Bi_Pd in a-Pd80Si20, site average by PBEsol on r2SCAN geometries (remark: not checked against measurements; a learned potential made the glass; some hops differ from the host atom's; sites were chosen for an easy hop of the host's atom) => binding energy with an adjacent palladium vacancy, positive when binding is favorable 0.47 eV